Computed values

1. Ba5Mg4Ga (110) surface in P4/mmm, thickness t = 8.8 Å: r2SCAN average nearest-neighbor distance ⟨d_NN⟩ 3.599 Å, distance between the top and bottom atomic planes of the slab 6.222 Å, shortest interatomic distance d_min 3.371 Å
2. Sc2Ge (101) surface in P4/nmm, thickness t = 10.6 Å: r2SCAN average nearest-neighbor distance ⟨d_NN⟩ 2.760 Å, distance between the top and bottom atomic planes of the slab 9.150 Å, shortest interatomic distance d_min 2.618 Å
3. CuSbS2 in C2/c, (110) surface, 4.9 Å film: PBEsol average nearest-neighbor distance ⟨d_NN⟩ 2.274 Å, distance between the top and bottom atomic planes of the slab 3.238 Å, shortest interatomic distance d_min 2.196 Å
4. AmI2 (americium(II) iodide) in P21/c, (001) surface plane, thickness t = 15.2 Å: PBEsol average nearest-neighbor distance ⟨d_NN⟩ 3.123 Å, distance between the top and bottom atomic planes of the slab 14.67 Å, shortest interatomic distance d_min 3.010 Å
5. Sc3Ag2Ga4 (001) surface in C2/m, thickness t = 7.3 Å: r2SCAN average nearest-neighbor distance ⟨d_NN⟩ 2.688 Å, distance between the top and bottom atomic planes of the slab 5.480 Å, shortest interatomic distance d_min 2.594 Å
6. Rh2CoAl, (11-20) film, ca. 8 Å thick, outermost aluminum exchanged for gallium: PBEsol average nearest-neighbor distance ⟨d_NN⟩ 2.425 Å, distance between the outermost atomic planes 7.194 Å, separation between a replacement atom and the closest atom in the rest of the thin film 2.434 Å
7. LaSn, (001) film, ca. 13 Å thick, outermost lanthanum exchanged for europium: PBEsol average nearest-neighbor distance ⟨d_NN⟩ 3.116 Å, distance between the outermost atomic planes 11.21 Å, separation between a replacement atom and the closest atom in the rest of the thin film 3.334 Å
8. Mn4FeNi5 (100) surface in C2/m, thickness t = 11.5 Å: PBEsol average nearest-neighbor distance ⟨d_NN⟩ 2.402 Å, distance between the top and bottom atomic planes of the slab 10.42 Å, shortest interatomic distance d_min 2.249 Å